Computed values

Calculations on CMgN2 [R-3m, rhombohedral] ((11-20) biaxial strain, ε = +2%) with optB86b-vdW yield a theoretical bandgap of 3.49 eV.
Calculations on ZnInCd3 [Cm] with r2SCAN meta-GGA yield a lowest Γ-point phonon frequency excluding acoustic modes (imaginary reported as negative) of 44.69 cm^-1.
Calculations on Co2NiPdZr8 [P422, tetragonal] with DFT (PBEsol) yield a longitudinal wave speed c_L in a polycrystal of 4.635 km s⁻¹, a transverse acoustic velocity v_T in polycrystalline form of 1.823 km s⁻¹ and an elastic-constant Debye temperature T_D of 234.3 K.
With BEEF-vdW, we obtain for BrCsF2 [P63/mmc, hexagonal] a cell volume per atom of 33.9 Å³/atom.
With DFT (PBEsol), we obtain for FeO3Rb [R-3m, rhombohedral] a density of states within about 0.4 eV of the Fermi energy of 0.371 states/eV per atom, a G_Hill of 36.35 GPa, a Hill Young's modulus E_H of 91.74 GPa, a C11 of 203.7 GPa, a C12 of 100.2 GPa and a C13 of 24.96 GPa.
Calculations on BaCu4O4Sr [I-4m2, tetragonal] with PBEsol0 yield a theoretical bandgap of 3.64 eV.
With r2SCAN meta-GGA, we obtain for rock-salt CsF (-0.8% uniaxial deformation along [001]) a D_calc of 4.660 g/cm³, an average nearest-neighbour interatomic distance of 2.983 Å, a smallest first-neighbour distance of fluorine of 2.983 Å, a longest F bond length in the first coordination shell of 3.012 Å and an average Poisson strain of 0.165 %. As measured, unstrained CsF (B1, Fm-3m) has a density of 4.5 g/cm³.
Calculations on PbSiSn2 [P3m1, trigonal] with HSE03 yield a theoretical bandgap of 0.00 eV.